Computed values

Formula; System; Functional; Remark; Result
amorphous SiO2 with 4.1 F per nm²; C atom (bonded to 3 H and C) of intact adsorbed BuNH2, coverage 0.69 per nm²; r2SCAN ΔSCF on r2SCAN+rVV10 geometries; "not checked against measurements; one small patch, and a learned potential made the glass; the surface is metastable, as it has a lower form"; "core-level C 1s binding-energy shift (relative to C bonded to 3 H and C in gaseous BuNH2) 0.23 eV; initial-state part of the C 1s shift (relative to C bonded to 3 H and C in gaseous BuNH2) 0.75 eV; final-state (screening) part of the C 1s shift (relative to C bonded to 3 H and C in gaseous BuNH2) -0.52 eV"
monoclinic HfO2; C-on-O substitution next to a La-on-Hf substitution (C_O–La_Hf), charge +3, on the O site with 3 Hf at 2.04 to 2.14 Å, atom: C with 2 O at 1.30 to 1.33 Å and 2 Hf at 2.38 to 2.65 Å, part of the defect; PBEsol ΔSCF on r2SCAN geometries; "such values missed their lab check; less sure, as charge may have moved towards the hole"; ΔE_B(C 1s) relative to C_i (q = +4) -3.06 eV